Computed values

## CaCoAgGe2 (F222, No. 22)
DFT-PBEsol results
lattice constant a: 5.860 Å
lattice constant b: 5.873 Å
lattice constant c: 10.36 Å
density: 6.562 g/cm³
mean distance to the nearest neighbour: 2.612 Å
mean distance from Ag to its 4 nearest neighbours: 2.468 Å